Calculated properties

With r²SCAN+rVV10 with HSE06 band edges, we obtain for Te (10-10) grown on CrN (100) a valence band offset of Te with respect to CrN of 0.55 eV and a conduction band offset of Te with respect to CrN of -0.66 eV.

With r²SCAN+rVV10 with HSE06 band edges, we obtain for Cd (0001) deposited on Li2SiO3 (100) an electron Schottky barrier of 3.42 eV.

With r²SCAN+rVV10, we obtain for TaN (10-11) (P-62m) grown on ZrSe3 (001) a shortest distance across the interface of 2.59 Å and an interface dipole barrier of -0.80 eV.

With r²SCAN with HSE06 band edges, we obtain for largely disordered ScTi on HfO2, with 7 O/nm² at the interface (remark: a learned potential made the glass; doubtful) a hole Schottky barrier of 4.523 eV.

Calculations on P63/mmc Ru(0001) on F-43m BeSe(111)A with r²SCAN+rVV10 yield a shortest distance across the interface of 2.28 Å and an interface dipole barrier of 1.50 eV.

Calculations on TlCl (110) grown on SrTa2O6 (100) with r²SCAN+rVV10 yield an ideal work of separation (W_sep) of 0.91 J m⁻², a shortest distance across the interface of 2.50 Å and an interface dipole barrier of -0.28 eV.

Calculations on a VNi3 contact on O-terminated diamond (110) with r²SCAN yield an interfacial energy of -1.26 J m⁻².

Calculations on β-AlGaO3/β-AlxIn1−xGaO3 (x = 0.75), coherently strained to (−201)-oriented β-AlGaO3 with a dielectric-dependent hybrid + spin-orbit coupling yield a conduction band offset of β-Al0.75In0.25GaO3 with respect to β-AlGaO3 of -0.382 eV, a calculated bandgap of β-AlGaO3 of 6.335 eV and a calculated bandgap of β-Al0.75In0.25GaO3 of 5.637 eV.

With r²SCAN+rVV10, we obtain for Zr2N2S (0001) grown on Cu2O (111) an ideal work of separation (W_sep) of 1.37 J m⁻², a shortest distance across the interface of 1.94 Å and an interface dipole barrier of -0.21 eV.

Calculations on In0.0625Ga0.9375As0.8125Sb0.1875/AlAs1−xSbx (x = 0.1875), coherently strained to (110)-oriented AlAs0.8125Sb0.1875 with HSE06 + spin-orbit coupling yield a conduction band offset of AlAs0.8125Sb0.1875 with respect to In0.0625Ga0.9375As0.8125Sb0.1875 of 0.314 eV, a valence band offset of In0.0625Ga0.9375As0.8125Sb0.1875 with respect to AlAs0.8125Sb0.1875 of 0.507 eV, a calculated bandgap of In0.0625Ga0.9375As0.8125Sb0.1875 of 0.830 eV and a calculated bandgap of AlAs0.8125Sb0.1875 of 1.651 eV.

With r²SCAN, we obtain for a PdCu contact on 4H-SiC (000-1) an interfacial energy of 1.09 J m⁻².

With r²SCAN with HSE06 band edges, we obtain for Ni3Zr on amorphous HfSiO4 (remark: a learned potential made the glass; doubtful) a hole Schottky barrier of 4.651 eV.

With HSE06, we obtain for AgInTe2 (001) grown on CdZnTe2 (001) [zincblende (100)], coincidence cell 4 (remark: not checked against measurements) a valence band offset of AgInTe2 with respect to CdZnTe2 of 0.28 eV and a conduction band offset of AgInTe2 with respect to CdZnTe2 of -0.45 eV.

Calculations on GaAs/AlAs0.625P0.0625Sb0.3125 on GaAs(001) with HSE06 + spin-orbit coupling yield a conduction band offset of AlAs0.625P0.0625Sb0.3125 with respect to GaAs of -0.003 eV, a valence band offset of GaAs with respect to AlAs0.625P0.0625Sb0.3125 of 0.047 eV, a calculated bandgap of GaAs of 1.304 eV and a calculated bandgap of AlAs0.625P0.0625Sb0.3125 of 1.348 eV.

With r²SCAN+rVV10 with HSE06 band edges, we obtain for 1L WSSe (S side down) on a NiAl (110) electrode (remark: this method failed a lab check: a barrier's change between two contacts, against spectra) an electron Schottky barrier of 0.562 eV and a hole Schottky barrier of 1.368 eV.

With r²SCAN+rVV10, we obtain for Sn (110) grown on FeB (210) an ideal work of separation (W_sep) of 1.73 J m⁻², a shortest distance across the interface of 2.45 Å and a Φ(Sn) − Φ(FeB) of -0.52 eV.

Calculations on InxAl1−xN (x = 0.125)/AlxGa1−xN (x = 0.25), coherently strained to (0001)-oriented GaN with HSE06 + spin-orbit coupling yield a conduction band offset of Al0.25Ga0.75N with respect to In0.125Al0.875N of -0.354 eV, a calculated bandgap of In0.125Al0.875N of 4.338 eV and a calculated bandgap of Al0.25Ga0.75N of 3.683 eV.

Calculations on RhTe (10-10) grown on BaSnO3 (110) with r²SCAN+rVV10 (remark: this method failed a lab check: work of separation) yield an ideal work of separation (W_sep) of 0.81 J m⁻².

With r²SCAN, we obtain for H as an interstitial at the interface of NiSi(101) on Si(111) (0.97×10¹⁴ per cm²) (remark: an idealized interface; this method failed its lab check) an E(impurity at interface) − E(impurity in bulk Si) of -1.77 eV, a segregation energy from bulk NiSi of -1.06 eV and a change in the conduction-band Schottky barrier with dopant segregation (doped − undoped) of 0.11 eV.

Calculations on a film of Hf0.5Ti0.5O1.71N0.19 on 4H-SiC with r²SCAN with hybrid band edges (remark: a learned potential made the glass; this method failed a lab check: barrier for electrons) yield a conduction band offset (Hf0.5Ti0.5O1.71N0.19 minus 4H-SiC) of -0.273 eV.

With r²SCAN, we obtain for crystalline Ta3WN4 on Al2O3, with 2 O/nm² at the interface (remark: a learned potential made the glass) a vacuum work function of the separated metal slab of 5.769 eV and a work of adhesion Wad for rigid separation of 2.191 J m⁻².

Calculations on monolayer WSeS stacked on monolayer MoxW1−xS2 (x = 0.5) with r²SCAN+rVV10 yield an interface binding energy of 17.74 meV/Å^2, a separation between the two sheets of 3.408 Å and an interfacial dipole step ΔV of -0.015 eV.

Calculations on TaTe4 (100) grown on YCuS2 (100) with r²SCAN+rVV10 (remark: this method failed a lab check: work of separation) yield an ideal work of separation (W_sep) of 0.46 J m⁻².

With r²SCAN with HSE06 band edges, we obtain for a CoZn13 contact on 3C-SiC (110) (remark: this method failed its lab check) an electron Schottky barrier of 0.67 eV and a hole Schottky barrier of 1.55 eV.